K2TeIBr3 in Fmm2; HSE06; theoretical electronic band gap: 2.6 eV